Computed values

α-cristobalite SiO2(101) with 4.9 single silanols per nm², reaction O-SiH3* + H2O2 → O-SiH2(OH)* + H2O (oxidant's insertion; following O-H* + SiH3(NiPr2) → O-SiH3* + HNiPr2; the grafted Si is bonded to one O of the surface), 1.63 nm² cell / r2SCAN+rVV10 (remark: not checked against measurements) / surface reaction barrier from the adsorbed reactant, E_act: 0.68 eV